Calculated properties

InYO2 in No. 194, on the lattice of InBiO2 by SCAN -> density of states within about 0.2 eV of the Fermi level 0.184 states/eV per atom
Hf3TaN4 in No. 25, +1.5% uniaxial strain along [100] by TASK -> density of states within about 0.2 eV of the Fermi level 0.287 states/eV per atom
LaSc2NC2 in No. 164 by PBEsol -> density of states within about 0.2 eV of the Fermi level 0.956 states/eV per atom
Ag2SiSe3 in No. 44 by r²SCAN-L -> density of states within about 0.2 eV of the Fermi level 0.048 states/eV per atom
ScTaB4 in No. 191, on the lattice of ScVB4 by HSE06 -> density of states within about 0.2 eV of the Fermi level 0.114 states/eV per atom
Cu3AsSe3S in No. 160, at 2 GPa by MN15-L -> density of states within about 0.2 eV of the Fermi level 0.240 states/eV per atom
Mg2La3Ag in No. 123 by r²SCAN+D3(BJ)-ATM -> density of states within about 0.2 eV of the Fermi level 0.936 states/eV per atom
ScAlRh2 in No. 225 by r²SCAN -> density of states within about 0.2 eV of the Fermi level 0.125 states/eV per atom
ZrTaMo2 in No. 225 by SCAN+rVV10 -> density of states within about 0.2 eV of the Fermi level 1.105 states/eV per atom, mean Fermi velocity 5.443 10⁵ m/s
β1-Cu3Al in No. 225, +2% uniaxial strain along [001] by LDA -> density of states within about 0.2 eV of the Fermi level 0.255 states/eV per atom, mean Fermi velocity 12.21 10⁵ m/s
La4Pd2Zn2BC in No. 139, +2.4% uniaxial strain along [100] by N12-SX -> density of states within about 0.2 eV of the Fermi level 0.446 states/eV per atom
Co2HfSi2 in No. 139 by HSE06 -> density of states within about 0.2 eV of the Fermi level 0.286 states/eV per atom
Ni2Si (dinickel silicide) in No. 189 by HSE06 -> density of states within about 0.2 eV of the Fermi level 0.201 states/eV per atom
LaIr2Zn2 in No. 139 by HSE06 -> density of states within about 0.2 eV of the Fermi level 0.330 states/eV per atom
MnCo3Ga4 in No. 123, +3% uniaxial strain along [001] by PBEsol+SOC -> density of states within about 0.2 eV of the Fermi level 0.531 states/eV per atom, largest spin moment on one atom 2.609 μB, largest orbital moment on one atom, in size 0.026 μB
Au2Ag3 in No. 71 by LDA -> density of states within about 0.2 eV of the Fermi level 0.250 states/eV per atom
MgZr2Rh in P4mm, at 3 GPa by LAK -> density of states within about 0.2 eV of the Fermi level 0.463 states/eV per atom, mean Fermi velocity 4.131 10⁵ m/s
TiRh2 in No. 65, +1% biaxial strain in the (001) plane, other dimensions held by BEEF-vdW -> density of states within about 0.2 eV of the Fermi level 0.746 states/eV per atom, energy relative to the unstrained cell 3.418 meV/atom, mean in-plane stress, positive in tension 4.264 GPa
MgMnCo2 in No. 123, -2.25% biaxial strain in the (001) plane, other dimensions held by TM -> density of states within about 0.2 eV of the Fermi level 0.680 states/eV per atom, mean Fermi velocity 2.444 10⁵ m/s, spin polarisation near the Fermi level 57.44 %, largest spin moment on one atom 2.033 μB, energy relative to the unstrained cell 13.49 meV/atom, mean in-plane stress, positive in tension -8.725 GPa
C54 titanium disilicide by r²SCAN+rVV10 -> density of states within about 0.2 eV of the Fermi level 0.342 states/eV per atom
PtAg5 in No. 65 by r²SCAN -> density of states within about 0.2 eV of the Fermi level 0.250 states/eV per atom, shear modulus (Hill average) 36.06 GPa, Young's modulus (Hill average) 98.53 GPa, Poisson's ratio (Hill average) 0.366, longitudinal speed of sound in a polycrystal 3.763 km/s, transverse speed of sound in a polycrystal 1.728 km/s
GeV2S4Se2 in No. 164 by r²SCAN+rVV10 -> density of states within about 0.2 eV of the Fermi level 0.311 states/eV per atom, spin polarisation near the Fermi level 79.54 %, shear modulus (Hill average) 22.08 GPa, Young's modulus (Hill average) 56.09 GPa, elastic constant C11 125.8 GPa, elastic constant C12 55.76 GPa
TiSiP2 in Pm by HSE06 -> density of states within about 0.2 eV of the Fermi level 0.031 states/eV per atom
CsRbK2CuAs2 in No. 160 by HSE06 -> density of states within about 0.2 eV of the Fermi level 0.335 states/eV per atom, spin polarisation near the Fermi level -99.99 %, largest spin moment on one atom 0.206 μB